Q: What does r2SCAN+rVV10 give for a (010)-oriented surface of Ca6Se5S (space group C2/m, No. 12) (top layer Ca2Se2, then Ca2SeS)?
A: The surface energy is 1.01 J/m².

Task: estimate the r2SCAN+U result for a (01-12)-oriented surface of NiPdO3 (space group R-3, No. 148) (top layer 2 O, then Ni).
Answer: surface energy 1.47 J/m²

Task: estimate the DFT-r2SCAN result for a (100)-oriented surface of Sc2VO4(AsO4) (space group I-4m2, No. 119) (top layer 2 O, then Sc2VO4As).
Answer: surface energy 0.66 J/m²

Q: What does DFT-r2SCAN give for a (011)-oriented surface of Sc5AsS4 (space group Immm, No. 71) (top layer half a layer of Sc, then S, Sc, S, Sc and As)?
A: The surface energy is 0.95 J/m².

Task: estimate the r2SCAN+rVV10 result for a (100)-oriented surface of rock-salt thorium monoarsenide (top layer ThAs, then ThAs).
Answer: surface energy 1.05 J/m²

Q: What does DFT-r2SCAN give for a (111)-oriented surface of β-brass (CuZn) (top layer half a layer of Cu, then Zn)?
A: The surface energy is 1.52 J/m².

Q: What does r2SCAN+U+rVV10 give for a (11-20)-oriented surface of cesium nickel chloride (CsNiCl3) (space group P6_3/mmc, No. 194) (top layer Cl, then CsNiCl)?
A: The surface energy is 0.32 J/m².

Task: estimate the DFT-r2SCAN result for a (10-1)-oriented surface of YIrO4 (space group P2_1/c, No. 14) (top layer 2 O, then O).
Answer: surface energy 1.66 J/m²

Q: What does DFT-r2SCAN give for a (100)-oriented surface of Ta9VO25 (space group I-4, No. 82) (top layer half a layer of O, then TaO2)?
A: The surface energy is 1.24 J/m².

Task: estimate the DFT-r2SCAN result for the (10-10) surface of 6H-SiC (space group P63mc) (ending in half a plane of SiC over SiC).
Answer: surface energy 3.64 J/m²
In the lab, SiC (phase not stated) shows a mean surface energy of 2.8 J/m² (ceramic).

Task: estimate the DFT-r2SCAN result for a (100)-oriented surface of Heusler Pd2ZrAl (top layer half a layer of Pd, then ZrAl).
Answer: surface energy 1.84 J/m²

Q: What does DFT-r2SCAN give for a (103)-oriented surface of ScGa2 (space group Imma, No. 74) (top layer Sc, then 2 Ga)?
A: The surface energy is 1.06 J/m².

Task: estimate the r2SCAN+rVV10 result for a (100)-oriented surface of Sr3P4 (space group Fdd2, No. 43) (top layer P, then P and 3 Sr).
Answer: surface energy 0.77 J/m²

Task: estimate the DFT-r2SCAN result for a (10-10)-oriented surface of MoAl5 (space group P321, No. 150) (top layer Mo3Al17, then Mo4Al16).
Answer: surface energy 1.76 J/m²

Task: estimate the DFT-r2SCAN result for a (001)-oriented surface of K3CaHP2O8 (space group C2/m, No. 12) (top layer half a layer of KH, then O).
Answer: surface energy 0.47 J/m²

Q: What does DFT-r2SCAN give for the (21-34) surface of Y6AsO12 (space group R-3) (ending in Y6AsO12 over Y6AsO12)?
A: The surface energy is 1.09 J/m².

Q: What does r2SCAN+rVV10 give for a (100)-oriented surface of MnNbS5 (space group P2_1/m, No. 11) (top layer S, then S, S and Nb)?
A: The surface energy is 0.18 J/m².

Task: estimate the r2SCAN+rVV10 result for a (100)-oriented surface of Cs2AgCl3 (space group Pnma, No. 62) (top layer Cs, then Cl).
Answer: surface energy 0.30 J/m²

Task: estimate the DFT-r2SCAN result for the (001) surface of MgGa2V3O8 (space group C2/m) (ending in half a plane of Mg over Ga).
Answer: surface energy 1.51 J/m²

Q: What does r2SCAN+rVV10 give for a (110)-oriented surface of Ag2GeTe3 (space group Cmc2_1, No. 36) (top layer GeTe2, then Ag)?
A: The surface energy is 0.33 J/m².

Q: What does r2SCAN+rVV10 give for a (110)-oriented surface of ordered GeTe0.25Se0.75 (space group Pmn2_1, No. 31) (top layer half a layer of Te, then Ge)?
A: The surface energy is 0.35 J/m².

Task: estimate the DFT-r2SCAN result for the (10-10) surface of Ba(BF4)3 (space group P63/m) (ending in half a plane of F over half a plane of F and B) (remark: The work function lies outside the usual range, so it may be wrong).
Answer: surface energy 0.07 J/m²

Q: What does DFT-r2SCAN give for a (101)-oriented surface of HfMoSi (space group Pnma, No. 62) (top layer HfSi, then Hf)?
A: The surface energy is 2.51 J/m².

Task: estimate the DFT-r2SCAN result for a (102)-oriented surface of TlCu4Se3 (space group P4/mmm, No. 123) (top layer Cu, then Cu and Se).
Answer: surface energy 0.25 J/m²

Task: estimate the DFT-r2SCAN result for a (10-11)-oriented surface of EuCuAs (space group P6_3/mmc, No. 194) (top layer half a layer of Eu, then Cu).
Answer: surface energy 1.02 J/m²

Task: estimate the DFT-r2SCAN result for the (010) surface of gamma-CuMoO4 (space group P-1) (ending in O over MoO, Cu, O, O and O).
Answer: surface energy 0.47 J/m²

Q: What does DFT-r2SCAN give for a (100)-oriented surface of Y3Au (space group Pnma, No. 62) (top layer Y, then Au)?
A: The surface energy is 1.10 J/m².

Q: What does DFT-r2SCAN give for a (10-11)-oriented surface of NiCu (space group R-3m, No. 166) (top layer Cu, then Ni)?
A: The surface energy is 2.01 J/m².

Q: What does DFT-r2SCAN give for the (001) surface of Ba2ZnF6 (space group Cmce) (ending in half a plane of F over F)?
A: The surface energy is 0.60 J/m².

Task: estimate the DFT-r2SCAN result for the (010) surface of FeB (space group Cmcm) (ending in Fe over B).
Answer: surface energy 2.42 J/m²

Task: estimate the DFT-r2SCAN result for the (100) surface of HfZrO (space group P21/c) (ending in Hf over O).
Answer: surface energy 1.91 J/m²

Task: estimate the DFT-r2SCAN result for a (010)-oriented surface of CuAuF5 (space group P-1, No. 2) (top layer half a layer of Au, then F).
Answer: surface energy 0.18 J/m²